First-principles data

| formula | symmetry | system | theory | remark | result |
|---|---|---|---|---|---|
| La4AgGa | P4/mcc | Hf substituting for La, 1 in 16 | HSE | - | electronic DOS in a window of about ±0.4 eV centered on the Fermi energy 1.007 states/eV per atom |
| As2Te3 (diarsenic tritelluride) | - | sheet | revTPSS | - | ionisation energy 4.9 eV |
| Rh1 Sc2 Zn1 | P4/mmm | (1 1 0) facet, d_slab = 6.8 Å | GGA-PBEsol | - | work function 3.8 eV |
| ordered Hf0.5Ti0.5Ni | P21/m | (1 0 0) facet, d_slab = 4.7 Å | r²SCAN+rVV10 | doubtful | electronic DOS in a window of about ±0.2 eV centered on the Fermi energy 0.818 states/eV per atom |